Task: estimate the r²SCAN result for NaNd3GeS7 [P63].
Answer: largest linear electro-optic coefficient 1.01 pm/V, largest EO figure of merit n³r 17.0 pm/V and highest n³r normalized by the relative permittivity in the field direction 0.92 pm/V

Task: estimate the r²SCAN result for CdMgO2 [R3m, #160].
Answer: largest linear electro-optic coefficient 6.31 pm/V, largest EO figure of merit n³r 50.3 pm/V and highest n³r normalized by the relative permittivity in the field direction 6.42 pm/V

Q: What does r²SCAN give for Hf3O3N2 [Cm]?
A: The largest linear electro-optic coefficient is 2.56 pm/V, the largest EO figure of merit n³r is 29.5 pm/V and the highest n³r normalized by the relative permittivity in the field direction is 2.04 pm/V.

Task: estimate the r²SCAN result for InAg2AsS4 [P1, #1].
Answer: largest linear electro-optic coefficient 14.9 pm/V, largest EO figure of merit n³r 426 pm/V and highest n³r normalized by the relative permittivity in the field direction 23.9 pm/V

Q: What does r2SCAN and r2SCAN+rVV10 give for BiS2 (bismuth disulfide) [P21, #4]?
A: The largest linear electro-optic coefficient is 5.40 pm/V, the largest EO figure of merit n³r is 227 pm/V and the highest n³r normalized by the relative permittivity in the field direction is 7.89 pm/V.

Q: What does r²SCAN give for RbHTeOF4 [C2/c]?
A: The largest linear electro-optic coefficient is 0.00 pm/V, the largest EO figure of merit n³r is 0.00 pm/V and the highest n³r normalized by the relative permittivity in the field direction is 0.00 pm/V.

Task: estimate the r2SCAN and r2SCAN+rVV10 result for sulvanite NbCu3Te4.
Answer: largest linear electro-optic coefficient 1.43 pm/V, largest EO figure of merit n³r 41.1 pm/V, highest n³r normalized by the relative permittivity in the field direction 4.21 pm/V and refractive index n 3.066

Q: What does r²SCAN give for SnMgAg2S4 [P-42m, #111]?
A: The largest linear electro-optic coefficient is 1.34 pm/V, the largest EO figure of merit n³r is 20.0 pm/V and the highest n³r normalized by the relative permittivity in the field direction is 2.34 pm/V.